Calculated properties

crystal	symmetry	case	method	remark	effective mass of electrons [mₑ]	experiment
W2MoS4Se2	P3m1	-2% uniaxial strain along [0001]	PBE+D3(BJ)	doubtful	0.63	-
alpha-LiH2N	-	-	r2SCAN meta-GGA	-	0.56	-
ScSbTe3	Cc	-	DFT (PBE)	-	0.74	-
MgZn5O6	R3	(0001) biaxial strain, ε = +1%	vdW-DF-cx	-	0.19	-
Rb2Au2I5Cl	Cm	-3% (100) biaxial strain, out-of-plane dimension fixed	DFT (PBEsol)	doubtful: the gap is so narrow that the bands may be inverted	0.08	-
HfSiO4	F-43m	-	PW91	-	0.51	-
Pb5STe4	R3m	-	DFT (PBE)	-	0.42	-
vacancy-ordered double perovskite Rb2TeCl6	-	-	DFT (PBE)	-	0.67	-
CdSnO2	P4/nmm	-	GLLB-SC	-	0.53	-
CsRbF2	P4/mmm	-	DFT (PBE)	-	0.46	-
SiO2	P6_222	-	PBE+D3(BJ)	-	0.52	SiO2 (amorphous): electron mass = 0.5 m_e (film, tunnelling effective mass, thermally grown thin oxide, Fowler-Nordheim tunnelling)
CaF2	P4_2/mnm	-	PBE+U	-	0.60	-
Bi2ScAlO6	P-6m2	-	RPBE	-	0.31	-
Sr2MgWO6	P4/mcc	-	DFT (PBEsol)	doubtful	1.37	-
Mg2HfTiO6	Pmm2	-	r2SCAN meta-GGA	-	0.50	-
GaAlAsP	Pm	-1.5% uniaxial strain along [010]	optB88-vdW	-	0.31	-
Al2NP	P-6m2	-	RPBE	-	0.17	-
MgTa2O6	P4_2/mnm	+1.2% [001] uniaxial strain	DFT (PBEsol)	doubtful: the k-points may have missed a band edge, or a crossing of bands	1.24	-
MgAg2SiSe4	I-4	lattice parameters set to MgAg2SiS4 values	DFT-LDA	-	0.14	-
monoclinic In2Ge2O7	-	-	DFT (PBEsol)	-	0.24	-
Mg2CdZn2O5	R3m	(10-10) biaxial strain, ε = +1.5%	DFT-LDA	-	0.17	-
MgGeO3	Cm	-	r2SCAN meta-GGA	-	0.30	-
paraelectric SbSI	-	-	DFT-LDA	-	0.33	-
CuInSn2P4	I-4	-	DFT (PBE)	doubtful: the gap is so narrow that the bands may be inverted	0.03	-